DFT results

* ordered Mg₀.₅Zn₀.₅O (space group R3̄m), (112̄0) surface, d_slab = 9.0 Å: HSE06@PBE electron affinity χ 3.33 eV